{"formula": "Al2InN2P", "sg": "No. 8", "xc": "r²SCAN", "unit-cell edge length a [Å]": 12.79, "lattice parameter b [Å]": 3.484, "cell length c [Å]": 8.258}
{"formula": "KHSeO3", "sg": "No. 2", "case": "(110) slab, thickness t = 10.0 Å", "xc": "HSE", "calculated E_g (direct) [eV]": 5.682}
{"formula": "GaIn5NP4As", "sg": "No. 146", "xc": "HSE", "conduction-band effective mass [m_e]": 0.07}
{"formula": "Zn2AgBO4", "sg": "No. 121", "case": "(100) slab, thickness t = 4.7 Å", "xc": "HSE", "calculated E_g (direct) [eV]": 2.557}
{"formula": "scandium zinc germanide ScZn2Ge", "sg": "No. 123", "case": "indium atom occupying a germanium lattice site, substituted fraction x = 1/8", "xc": "LDA", "remark": "doubtful: it includes the strain energy of another functional's geometry", "ΔE_sub [eV]": 0.47}
{"formula": "lithium cadmium antimonide Li2CdSb", "case": "(110)-oriented film, approximately 7 Å thick", "xc": "HSE", "density of states N(E) averaged over approximately E_F ± 0.2 eV [states/eV per atom]": 0.244}
{"formula": "Sr-Cu compound Sr2Cu", "sg": "No. 62", "case": "barium atom occupying a strontium lattice site (site 1 of 2), substituted fraction x = 1/16", "xc": "r²SCAN", "density of states N(E) averaged over approximately E_F ± 0.4 eV [states/eV per atom]": 0.839}
{"formula": "magnesium indium nitride Mg6In2N", "sg": "No. 225", "case": "neutral indium antisite on the nitrogen site, supercell of 72 atoms", "xc": "r²SCAN", "mean radial shift ⟨Δr⟩ of the defect's first neighbours (negative if inward) [Å]": 0.517, "largest displacement of a host atom [Å]": 0.517}
{"formula": "Mn-Ni-Al compound MnNi2Al3", "case": "(110)-oriented film, ~8 Å thick, outermost Al replaced by Zn", "xc": "GGA-PBEsol", "calculated VBM–CBM gap [eV]": 0.00}
{"formula": "Mg2ScPd3", "sg": "P4/mmm", "case": "neutral H interstitial, 24-atom cell", "xc": "GGA-PBEsol", "density of states N(E) averaged over approximately E_F ± 0.4 eV [states/eV per atom]": 0.430}
{"formula": "orthorhombic CuSrO2", "case": "(100) slab, thickness t = 5.4 Å", "xc": "HISS", "work function φ [eV]": 2.87}
{"formula": "Au4Zn", "sg": "R-3m", "case": "(10-11) surface, 5.0 Å film", "xc": "r²SCAN", "average nearest-neighbor distance [Å]": 2.637, "slab thickness d between the centres of the outermost atoms [Å]": 3.658, "shortest nearest-neighbor distance [Å]": 2.545}
{"formula": "LiNbO3-type ZnGeO3", "sg": "R3c", "case": "Na substituting for Zn, 1 in 8", "xc": "GGA-PBEsol", "remark": "doubtful: the moment doesn't fit the electron count, so bands are partly filled on this k-mesh", "cell spin magnetic moment [μ_B]": 0.519, "maximum local spin moment [μ_B]": 0.035}
{"formula": "V-Ga-Al compound V5GaAl2", "case": "(100)-oriented film, approximately 9 Å in thickness, {110}-oriented in the parent tetragonal frame, zinc in place of the outermost aluminum", "xc": "GGA-PBEsol", "average nearest-neighbor distance [Å]": 2.517, "thickness between the outermost atoms [Å]": 7.393, "distance from a substituent to the closest unsubstituted atom of the slab [Å]": 2.540}
{"formula": "Cd3Mg3S5Se", "sg": "No. 6", "case": "neutral cadmium vacancy (next to 3 S and 1 Se), supercell of 24 atoms", "xc": "r²SCAN50", "remark": "doubtful: the moment doesn't fit the electron count, so bands are partly filled on this k-mesh", "calculated largest E_g near the Fermi energy [eV]": 2.027, "calculated energy of the lowest unoccupied state relative to the highest occupied state [eV]": 0.000, "cell spin magnetic moment [μ_B]": 1.5, "maximum local spin moment [μ_B]": 0.344}
{"formula": "Ag-Cu-Ni-Sn compound Ag2Cu3NiSn2", "sg": "No. 25", "case": "neutral nickel antisite on the copper site (next to 4 Ag, 4 Cu and 4 Sn), supercell of 32 atoms", "xc": "GGA-PBEsol", "density of states N(E) averaged over approximately E_F ± 0.4 eV [states/eV per atom]": 0.379}
{"formula": "LaOAt", "sg": "P4/nmm", "xc": "mTASK", "directionally averaged hole effective mass (harmonic mean) [m_e]": 0.684}
{"formula": "Ir-Co-Ga compound IrCoGa2", "sg": "No. 123", "case": "(110) slab, thickness t = 6.3 Å", "xc": "HSE", "work function φ [eV]": 4.81}
{"formula": "Sn5Ge4Si3", "sg": "No. 8", "case": "neutral germanium vacancy (next to 2 Ge and 2 Si), supercell of 36 atoms", "xc": "GGA-PBEsol", "density of states N(E) averaged over approximately E_F ± 0.4 eV [states/eV per atom]": 0.191}
{"formula": "NbW3", "sg": "P42/mmc", "case": "neutral Nb vacancy, 32-atom cell", "xc": "r²SCAN+D3(BJ)", "density of states N(E) averaged over approximately E_F ± 0.4 eV [states/eV per atom]": 0.616}
{"formula": "HfRb2ClBr5", "sg": "No. 107", "xc": "r²SCAN", "calculated largest E_g near the Fermi energy [eV]": 3.600, "calculated energy of the lowest unoccupied state relative to the highest occupied state [eV]": 3.600}
{"formula": "Pt-Pd-Al compound Pt4Pd3Al", "sg": "No. 12", "case": "gallium atom occupying an aluminum lattice site, substituted fraction x = 1/4", "xc": "r²SCAN+SOC", "remark": "doubtful: it includes the strain energy of another functional's geometry", "ΔE_sub [eV]": 1.01}
{"formula": "SnGeSi2O8", "sg": "P2/m", "case": "neutral Si vacancy, 48-atom cell, from the pure elements", "xc": "r²SCAN+rVV10", "defect formation energy [eV]": 14.80}
{"formula": "CaMgLa2", "sg": "P4mm", "xc": "vdW-DF-cx", "remark": "doubtful: it includes the strain energy of another functional's geometry", "formation energy from the elements [eV atom⁻¹]": 0.00}